Calculations on La,W-codoped polar orthorhombic Hf0.5Zr0.5O2 (Pca2₁) with 6.25% La and 3.12% W on the cation sites (stress-free, one quasi-random Zr15Hf14La2WO64 cell, single domain, axis 1 the long one and 3 along the polarization as counted from fluorite) with LDA (remark: not checked against measurements) yield a stiffness matrix element C11 of 372 GPa, a stiffness matrix element C22 of 387 GPa, a stiffness matrix element C33 of 364 GPa, a stiffness matrix element C23 of 137 GPa, a stiffness matrix element C13 of 125 GPa and a stiffness matrix element C12 of 157 GPa. With RPBE on rescaled rev-vdW-DF2 geometries, we obtain for interstitial carbon in the subsurface region of stepped Rh(211) (1.4 C atoms/nm², most stable site up to 2.15 Å deep) (remark: the same calculation in rev-vdW-DF2 missed its lab check on pure metals) an energy of absorption of carbon with respect to gaseous CH4 minus 2 H2 (negative when exothermic) of 1.90 eV and an energy relative to the C adatom of 0.68 eV. Calculations on Ag on Al's site in rhombohedral LaAlO3 in R-3c with DD-RSH-CAM yield a q_max (stable charge states) of 2 e and a q_min (lowest stable charge state) of -2 e. Calculations on MoF5 adsorbed on the Si-terminated Mo3Si(110) surface precovered with 8.9 Si atoms/nm² (1.35 nm² cell) with rev-vdW-DF2 yield a net adsorbate charge (Bader partitioning of the electron density) of -1.91 e, a work function change upon adsorption, ΔΦ of 0.57 eV and an ω_max of the adsorbate (harmonic) of 631 1/cm. Calculations on the oxygen interstitial (O_i) in the vicinity of the SiO2–4H-SiC(11-20) interface (3.5 Å into the amorphous SiO2 from interface 1, bonded to 1 O + 1 Si at charge +1, bonded to 2 Si at charge -2, Fermi level at the VBM of 4H-SiC, against O2 molecules) with HSE06 (remark: one site in one model; not converged with the cell's size; not checked against measurements) yield a formation energy for a defect charge of +1 of 2.61 eV and a formation energy for a defect charge of 0 of 1.56 eV. With ωB97M-V/C-PCM//B3LYP-D4, we obtain for the aqueous cleavage of the Si-Si bond of Si(NH2)3-SiH3 (a cluster model of silicon-rich nitride) by water (3 further explicit waters, in pure water, associative path) (remark: this method missed its lab check; the change with temperature is unreliable) a base-10 logarithm of the per-bond Eyring rate (s⁻¹) in neat water at 80 °C of -0.3 and a base-10 logarithm of the per-bond Eyring rate (s⁻¹) in neat water at 160 °C of 0.6. With r2SCAN, we obtain for GaAlAs2:Te (P-4m2, [Te] = 3.4×10²⁰ cm⁻³, 1.56% of As sites) (ordered alloy, periodic array of neutral dopants, at the undoped r2SCAN lattice, no spin-orbit coupling) (remark: the same calculation in HSE06 missed its lab check; the sampled k-points may miss some valleys) an optical band gap widening (undoped host, same electron concentration, jellium background) of 0.309 eV, an optical mass of the pristine host at the same free-electron density with compensating jellium of 0.276 m0 and an intraband plasma frequency of the pure host at equal electron doping with a homogeneous neutralizing background of 1.31 eV. Calculations on a Zn atom (with a share of the trapped electrons; neighbours O at 2.01, 2.02 and 2.03 Å; nearest metal Zn at 2.56 Å; 1.86 Å from the defect) at an O vacancy with one H 3.7 Å away (charge -1; as H on metal; the missing O was bonded to 1 In and 2 Zn; the metals nearest to the vacant site are In at 1.7 Å, Zn at 1.8 Å, Zn at 1.9 Å, Zn at 2.5 Å and Zn at 3.2 Å) in low-density amorphous structure of InGaZnO4 at 5.24 grams per cubic centimetre with LAK on r2SCAN geometries (remark: such values missed their lab check; a learned potential made the glass; metals trap two of the electrons, and in HSE06 such forms are almost never as stable as charge +1) yield a ⁶⁷Zn C_Q of -10.5 MHz and an asymmetry parameter of the nuclear quadrupole interaction of 0.83. Calculations on atomic C adsorbed on Al/Co-terminated CoAl(110) with rev-vdW-DF2 (remark: this method missed its lab check) yield a ΔE_form (ref. CH4(g) and H2(g)) of 1.47 eV. Calculations on the reaction O-SnMe(NMe2)2* + NH3 → O-SnMe(NH2)(NMe2)* + HNMe2 (co-reactant's ligand exchange; following O-H* + SnMe(NMe2)3 → O-SnMe(NMe2)2* + HNMe2; the grafted Sn is bonded to one O of the surface) on low-cristobalite SiO2(101) carrying 4.9 single (Q³) SiOH groups per 100 Å² (1.63 nm² cell) with r2SCAN+rVV10 yield a TS bond length of the new Sn-N bond of 2.24 Å, a TS bond length of the new H-O bond of 1.87 Å, a TS bond length of the new H-N bond of 1.46 Å, a TS bond length of the scissile N-H bond of 1.04 Å, a TS bond length of the scissile O-H bond of 1.10 Å and a TS bond length of the scissile Sn-N bond of 2.16 Å. With r2SCAN+rVV10, we obtain for Mg-doped polar orthorhombic Hf0.5Zr0.5O2 (Pca2₁) with Mg on 3.12% of cation sites and charge-compensating vacancies on 1.56% of O sites ((001) film at +3% biaxial strain, one quasi-random Zr16Hf15MgO63 cell, uniform polarization reversal with oxygen crossing the cation planes, through Pbcm) a saddle-point volume per cation site of 33.76 Å3 and a calculated band gap Eg (at the transition state) of 3.47 eV. Calculations on an Y_Hf-Ta_Hf pair in o-hafnium oxide in Pca21 (charge -1, spin 1/2, about C1 symmetry, nucleus: O with 1 Ta at 2.05 Å and 2 Hf at 2.12 to 2.15 Å, 2.05 Å from the atom with the most spin) with HSE06 (remark: the electron may be partly the host's own) yield a ¹⁷O HFC principal value Aii (lowest in magnitude) of -4.79 MHz, a ¹⁷O HFC principal value Aii (second largest in magnitude) of 7.42 MHz, an oxygen-17 hyperfine interaction tensor eigenvalue farthest from zero of 8.47 MHz and a core-polarization contribution to the ¹⁷O isotropic hyperfine coupling constant of 1.44 MHz. With r2SCAN, we obtain for La on Hf's site next to P on Si's site in HfSiO4 in I41/amd (charge 0) (remark: such values missed their lab check, which had only other elements) a Hf 4f XPS binding energy shift from the pristine host (initial-state approximation, one atom 4.5 Å away from the defect center) of 0.16 eV. Calculations on interstitial Co in zinc-blende ZnS in F-43m (with the pure elements as reservoirs) with rev-vdW-DF2 with HSE06 band edges (remark: a lower state may be missing; not checked against measurements) yield a defect formation enthalpy with the Fermi energy at midgap of 2.58 eV and a favored charge state for the Fermi level at the gap center of 1 e. With rev-vdW-DF2, we obtain for Ni(cyclo[C(CHCH3)CHCHCHCH])(EtCp) adsorbed on Ni/Si-terminated NiSi(010) (axes b < a < c) (remark: an adsorbate's ring lies on the surface, and has nearly left its metal) a net adsorbate charge (Bader partitioning of the electron density) of -2.75 e, a ΔΦ upon adsorption (1 adsorbate per 1.73 nm²) of -1.01 eV and an ω_max of the adsorbate (harmonic) of 3079 1/cm. Calculations on Ga-site Fe at a perfect 60° dislocation with Ga core in gallium arsenide in F-43m (Burgers vector 1/2⟨110⟩, line along ⟨110⟩, glide plane (111), core structure: glide set, with a 5/7 ring and a single period, one defect per 16.0 Å of line) with HSE06 on r2SCAN geometries (remark: the same calculation in r2SCAN missed its lab check in Si) yield an Eb to the dislocation (q = 0, Eb > 0 attractive) of 0.42 eV. Calculations on Si2Cl6 adsorbed on Si-terminated TaSi2(10-12) precovered with 6.5 Br per nm² (1.53 nm² cell) with rev-vdW-DF2 yield a longest intra-adsorbate Cl-Si bond length of 2.05 Å and a r(Si–Si) within the adsorbate of 2.37 Å. With HSE06 ΔSCF on r2SCAN+rVV10 geometries, we obtain for a C atom (in C2H6Al; bonded to 3 H and Al; one of 2 alike) of reacted AlMe3 (split into C2H6AlCl (with Cl from the slab, on Cl) and CH3 (on Si)) on (2×1)-reconstructed Si0.5Ge0.5(100) with each dimer atom capped by a single Cl (coverage 0.82 per nm²) (remark: not checked against measurements; one random arrangement of the alloy; other products may be lower) a C 1s core-level shift (CLS) referenced to C coordinated by 3 H and Al in the free AlMe3 molecule of -0.96 eV. With LAK ΔSCF on r2SCAN geometries, we obtain for an O atom (neighbours Zn at 1.91 Å (which has 4 O), Zn at 1.96 Å (3 O), Zn at 2.03 Å (4 O), In at 2.16 Å (5 O); 2.51 Å from the defect) at an O vacancy (charge 0; the missing O was bonded to 1 In and 3 Zn; nearest metals Zn at 1.7 Å, Zn at 1.7 Å, Zn at 1.7 Å, In at 2.5 Å and In at 3.4 Å) in non-crystalline In-Zn oxide of metal composition In:Zn = 1:5 (remark: not checked against measurements; a learned potential made the glass) a core-electron binding energy shift ΔCEBE of O 1s from the O mean in the defect-free film of -0.06 eV. Calculations on a neutral Te atom on Ge's site in clean Ge(001)-(2×1) under −3.0% biaxial strain (1.20 nm² cell) with r2SCAN+rVV10 (remark: this method missed its lab check; includes a rearrangement of the surface; may include the trapping of the dopant's carrier) yield a ΔE_seg (L9 → L1, surface layer), <0 favourable of -3.65 eV and an E(layer 4, under a dimer row) − E(layer 9) of -1.18 eV. With r2SCAN+rVV10, we obtain for a stepped Nb(110) surface with a single Ni adatom at a close-packed step (remark: the program warned about an electronic state; the slab's magnetism may be an artefact) an energy at the lower step edge relative to the terrace of -0.563 eV. With rev-vdW-DF2, we obtain for HBr adsorbed on bare Re(0001) (coverage 0.95 per nm², intact) (remark: at best metastable, as a reacted form is lower in r2SCAN+rVV10) a shortest Br_ads–Re_surf bond distance of 2.77 Å. Calculations on an N atom (bonded to 2 Si at 1.63 to 1.65 Å with an angle of 117°; 2.7 Å from the defect's centre; 3.5 Å into the amorphous Si3N4 from the interface at the Ga face (0001) of GaN) at an N vacancy (charge -1; 5.1 Å into the amorphous Si3N4 from the interface at the Ga face (0001) of GaN) in a stack of GaN with Si3N4 films on its polar faces with r2SCAN ΔSCF on HSE06 geometries (remark: atoms' shifts narrowly missed their lab check; one small model of the interface; includes a wider rearrangement of the stack; atoms move off their sites; a lower structure may be missing; includes this model's interface dipole) yield a ΔBE(N 1s) vs. the interior average of defect-free GaN of -1.97 eV. With r2SCAN+rVV10//rev-vdW-DF2, we obtain for the cyclo[CH(SiH)CHCHCHCH](a) → Cp(a) + SiH(a) step on a CoSi2(110) slab with mixed Co–Si termination (remark: not checked against measurements) a ΔE_rxn (species adsorbed separately) of -0.54 eV.